| Compound | Space group | Theory | Shear modulus [GPa] | Young's modulus [GPa] | expt. |
|---|---|---|---|---|---|
| Ni2Be3Si | R3m, rhombohedral | DFT (r2SCAN) | 111 | 277 | - |
| Ti5O8 | C2/m | DFT (r2SCAN) | 98 | 247 | - |
| HfFe6Sn6 | P6/mmm, hexagonal | DFT (r2SCAN) | 65 | 164 | - |
| B-type Dy2Si2O7 | - | DFT (r2SCAN) | 56 | 148 | - |
| HgTe | Pa-3 | r2SCAN+rVV10 | 15 | 40 | HgTe (F-43m): shear modulus 14.6 GPa (290 K, Hill average from single-crystal stiffnesses), Young's modulus 39.4 GPa (290 K, Hill average from single-crystal stiffnesses) |
| MgIn2O4 | Imma, orthorhombic | DFT (r2SCAN) | 59 | 156 | - |
| LaCuSi3 | I4mm, tetragonal | DFT-PBEsol | 49 | 127 | - |
| ZnSiSe3 | I-42d, tetragonal | r2SCAN+rVV10 | 23 | 59 | - |
| Y4GaN3 | P6_3/mmc, hexagonal | DFT (r2SCAN) | 84 | 206 | - |
| Eu2Ag6Zn3In8 | R-3m, rhombohedral | DFT (r2SCAN) | 31 | 81 | - |
| titanite-type CaSi2O5 | C2/c | DFT (r2SCAN) | 78 | 204 | - |
| LiTiWO4 | P4122 | r2SCAN+U | 38 | 100 | - |
| NiP2 | Pnnm, orthorhombic | DFT-PBEsol | 92 | 232 | - |
| Cu5CdSn2Te4Se4 | P-42m, tetragonal | DFT-PBEsol | 19 | 52 | - |
| Ti3Ta2Ge3 | P63/mcm | DFT (r2SCAN) | 67 | 175 | - |
| Ga4Sb3As | P-43m | r2SCAN+rVV10 | 37 | 92 | - |
| Pt5Hf4SnS20 | C2/m | r2SCAN+rVV10 | 22 | 57 | - |
| K2Na2Ca2Hg2BiSbAs2 | Pmn2_1, orthorhombic | DFT (r2SCAN) | 20 | 49 | - |
| HfTi2Mo | F-43m, cubic | DFT-PBEsol | 19 | 55 | - |
| BaIr2Be2 | Fddd, orthorhombic | DFT (r2SCAN) | 35 | 95 | - |
| Sc2PtZn | Fm-3m, cubic | DFT (r2SCAN) | 50 | 131 | - |
| RhIr3Sb4Se4 | R3, rhombohedral | DFT (r2SCAN) | 86 | 214 | - |
| Sr2C3 | I-43d, cubic | DFT (r2SCAN) | 33 | 84 | - |
| KCo2P2 | I4/mmm, tetragonal | DFT (r2SCAN) | 44 | 107 | - |
| NaNbSe2 | P6_3/mmc, hexagonal | r2SCAN+rVV10 | 47 | 115 | - |
| Ti3GaC2 MAX phase | - | DFT (r2SCAN) | 137 | 325 | - |
| YSc2Se3 | P-3m1, trigonal | DFT (r2SCAN) | 40 | 105 | - |
| BaZn2P2 | P-3m1, trigonal | DFT (r2SCAN) | 43 | 106 | - |
| MgB2O4 | I-4 | DFT (r2SCAN) | 101 | 255 | - |
| cubic perovskite YPd3B | - | DFT (r2SCAN) | 17 | 49 | - |
| KTP-type KGa(PO4)F | - | DFT (r2SCAN) | 52 | 130 | - |
| Mg5SnO4(BO3)2 | P2/m | DFT (r2SCAN) | 88 | 220 | - |